{"formula": "Zr2Ir2BiAs", "sg": "Pm", "xc": "DFT-r2SCAN", "bismuth 6p occupation number per atom": 3.5, "occupied Bi 6p band centre relative to the VBM [eV]": -3.47, "arsenic 4s occupation number per atom": 1.6, "occupied As 4s band centre relative to the VBM [eV]": -11.52, "arsenic 4p occupation number per atom": 3.7, "occupied As 4p band centre relative to the VBM [eV]": -3.74}
{"formula": "CuTaO₃F", "sg": "P-1, #2", "xc": "DFT-r2SCAN", "Pugh's ductility index (B/G)": 2.06, "vl [km/s]": 4.78, "transverse acoustic velocity [km/s]": 2.59, "mean sound velocity vm [km/s]": 2.90, "Debye temperature [K]": 371, "κL,min [W/(m K)]": 1.0}
{"formula": "AcGaSe₂", "sg": "P2₁/m, #11", "xc": "r2SCAN+rVV10", "effective mass of electrons [m_e]": 0.48}
{"formula": "Mg2AgAu5", "sg": "I4/mmm", "xc": "DFT-r2SCAN", "(ρλ)_max (worst transport axis) [×10⁻¹⁶ Ω m²]": 10.7}
{"formula": "La3Pt4Si4", "sg": "Immm", "xc": "DFT-r2SCAN", "ħω_p [eV]": 3.61, "Fermi-surface rms average of vF [×10⁵ m/s]": 4.21, "ρ0λ product [×10⁻¹⁶ Ω m²]": 16.8, "smallest principal plasma frequency [eV]": 2.94, "maximum Drude plasma frequency [eV]": 3.97, "ρλ product along the best axis [×10⁻¹⁶ Ω m²]": 13.9}
{"formula": "Ni5IrCu2", "sg": "Immm", "xc": "DFT-r2SCAN", "remark": "metallic, and in good metals electrons carry most of the heat", "Pugh's ductility index (B/G)": 2.31, "vl [km/s]": 5.51, "transverse acoustic velocity [km/s]": 2.89, "mean sound velocity vm [km/s]": 3.23, "Debye temperature [K]": 428, "κL,min [W/(m K)]": 1.2}
{"formula": "Li7IrO6", "sg": "R3", "xc": "DFT-r2SCAN", "TCW [K]": -22}
{"formula": "NaAl₅Ti₂O₁₂", "sg": "Pbam, #55", "xc": "DFT-r2SCAN", "effective mass of electrons [m_e]": 7.60}
{"formula": "calcium magnesium disilicate diopside", "xc": "DFT-r2SCAN", "theoretical minimum direct band gap [eV]": 5.96}
{"formula": "Sr₃In₅", "sg": "Cmcm, #63", "xc": "DFT-r2SCAN", "indium 5s occupation number per atom": 1.2, "DOS-weighted average of E − EF over occupied In 5s states [eV]": -5.61, "indium 5p occupation number per atom": 2.6, "DOS-weighted average of E − EF over occupied In 5p states [eV]": -2.11}
{"formula": "Ca₅AuGa₂", "sg": "I4/mcm, #140", "xc": "DFT-r2SCAN", "ε2 at 3 eV excluding the intraband (Drude) term": 2.9, "ε2 at 5 eV excluding the intraband (Drude) term": 5.8}
{"formula": "Li4Pt2AlGe", "sg": "P-4m2", "xc": "DFT-r2SCAN", "(ρλ)_max (worst transport axis) [×10⁻¹⁶ Ω m²]": 14.0}